Computed values

crystal, space group, system, method, remark, ionization potential [eV]
CdYCaNaF8(111), Pmmm, -, r²SCAN, -, 8.56
ZrO2, P42/nmc, (101) surface, r2SCAN+rVV10, -, 7.27
SnCa2N2(001), P4_2/mbc, -, r²SCAN, -, 3.61
MgSc16Ge7Se32, P-43m, (100) surface, r²SCAN, -, 4.97
RhAs2(100), P2_1/c, -, r²SCAN, -, 5.25
AlInZnSe4(100), I-4, -, r2SCAN+rVV10, -, 6.11
hexagonal InHoO3(11-20), -, -, r²SCAN, 4f levels left out, 6.00
NaRbS(001), P4/nmm, -, r²SCAN, -, 2.92
MgCu2SiSeS3(010), Pmn2_1, -, r²SCAN, -, 5.12
anti-Ruddlesden–Popper Ca4As2O, I4/mmm, (001) surface, r2SCAN+rVV10, -, 3.60
AlSiTe3(0001), P-31m, -, r2SCAN+rVV10, -, 5.60
α-Zn2SiO4(21-31), -, -, r²SCAN, -, 6.68
TlMgAs(001), P4/nmm, -, optB86b-vdW, -, 3.54
GdFeO3-type ZrBaS3(100), -, -, r2SCAN+rVV10, -, 6.18
BaCuSF, P4/nmm, (102) surface, r2SCAN+rVV10, -, 3.10
CdHgPI(001), Pmma, -, r2SCAN+rVV10, -, 5.66
calcium-ferrite-type Co2CaO4(100), -, ISPIN = 1, r²SCAN, -, 1.78
Rb2TiO3, Cmcm, (110) surface, r2SCAN+rVV10, -, 2.80
ZrMo2O8, C2/m, (001) surface, r2SCAN+D4, -, 9.17
Ti5SrO11(011), P2_1/c, -, r²SCAN, -, 7.31
AlBaF5(001), P2_12_12_1, -, r²SCAN, -, 7.56
TaLiTeO6(001), P-42_1m, -, r2SCAN+rVV10, -, 7.18
black P(010), Cmce, -, r2SCAN+rVV10, -, 4.66
MoAl2O6(110), P4_2/mnm, -, r2SCAN+rVV10, -, 7.51